At the r2SCAN on r2SCAN+rVV10 geometries level, a Si atom (in Cl2Si; bonded to 2 Cl, and to O and Si of the surface) of reacted SiCl2 (turned into Cl2HOSi (with OH from the slab, on Si)) on α-cristobalite SiO2(101) with 4.9 single silanols per nm² (coverage 0.61 per nm²) (remark: other products may be lower) shows a Bader charge of Si (ground state) of 2.12 e, a Bader charge of Si (with the core hole, counting its charge) of 1.62 e and an adsorbate's gain of Bader electrons with the core hole (which overstates the charge transfer) of 0.80.
According to r2SCAN on r2SCAN+rVV10 geometries, a surface Si atom (bonded to 3 Si, and to C of the adsorbate; 0.3 Å below the adsorbate-free surface's top heavy atom; one of 2 alike) beside intact adsorbed C2H4 on bare (100)-oriented silicon surface with asymmetric dimers in a primitive (2×2) pattern (θ = 0.85 nm⁻²) has a Bader charge of Si (ground state) of 0.65 e, a Bader charge of Si (with the core hole, counting its charge) of -0.80 e and a range of the initial-state Si 2p3/2 shifts over the like atoms (highest less lowest) of 0.27 eV.